DFT results

formula	space group	functional	result
strontium plutonium nitride (SrPuN2)	P6_3/mmc	r2SCAN	Bader partial charge averaged over Sr sites 1.41 e; Bader partial charge averaged over Pu sites 1.97 e; Bader partial charge averaged over N sites -1.69 e
barium cerium indium sulfide (Ba2CeInS5)	Cmc2_1	HSE06	calculated minimum direct band gap 2.28 eV
zirconium molybdenum boride (Zr2MoB2)	P4/mbm	r2SCAN	plasma frequency ωp 4.51 eV; Fermi velocity vF (rms) 4.54 ×10⁵ m/s; figure of merit ρ0λ 11.6 ×10⁻¹⁶ Ω m²; lowest Drude plasma frequency 3.86 eV; ωp,max 5.60 eV; product of bulk resistivity and mean free path (ρ0λ) along the optimal axis 7.54 ×10⁻¹⁶ Ω m²
intermetallic CaAu6Ga3	P1	r2SCAN	Au 5d electron count per atom (filled states) 9.7; band center ε_5d − EF of occupied Au states -4.78 eV; Ga 4s electron count per atom (filled states) 1.4; band center ε_4s − EF of occupied Ga states -6.57 eV; Ga 4p electron count per atom (filled states) 2.4; band center ε_4p − EF of occupied Ga states -3.68 eV
sodium cobalt gallium oxide (Na3CoGa3O8)	R-3m	r2SCAN+U	Curie–Weiss temperature -1.6 K
calcium magnesium neptunium nitride (Ca3MgNp2N6)	C2/m	r2SCAN	formation energy from the elements -1.39 eV per atom
NiRhO2	Pmmm	r2SCAN+U	volume 10.8 Å³ per atom
LaTaAsO	P4/nmm	r2SCAN	interband contribution to ε2 at 3 eV 12; interband contribution to ε2 at 5 eV 9.0